ZnAl2Se2S2 (Imma) was studied in G0W0 with the Wannier-Mott model (from r²SCAN) (remark: estimated for the indirect exciton, with the direct one at 3.13 eV, and with the binding by the Wannier-Mott model), where its theoretical E_g^opt (G0W0+BSE) equals 3.01 eV.
Within G0W0 with the Wannier-Mott model (from r²SCAN), NaTlS3 (Cmc21) (remark: with the binding by the Wannier-Mott model) is found to have a theoretical E_g^opt (G0W0+BSE) of 1.63 eV and an energy of the lowest-lying direct excitonic state at the G₀W₀+BSE level of 1.65 eV.